First-principles data

Calculations on Ta4PdCo2Se12 (space group C2/m) (relaxed using the r2SCAN functional, b the shortest axis and c the longest) with LAK + Boltzmann transport with a constant mean free path (remark: not checked against measurements; without dispersion, so weakly bound layers or chains may lie too far apart; its Fermi surface is small, so slight doping could change this greatly) yield a transverse orbital magnetoresistance ratio averaged over three axes for field times mean free path of 100 T nm of 6.1 %, a transverse orbital magnetoresistance ratio averaged over three axes for field times mean free path of 1000 T nm of 160 %, an orbital LMR at B × MFP = 100 T nm (mean of three axes) of 2.7 % and an orbital LMR at B × MFP = 1000 T nm (mean of three axes) of 40 %.